First-principles data

At the CCSD(T) (PySCF, basis: def2-TZVPD, threshold: 0.0001) level, the departure of CF$_{3}$COF from F$_{3}$Si-OCF$_{2}$CF$_{3}$ shows an energy of reaction (Δ$_{r}$E) of -0.152 eV.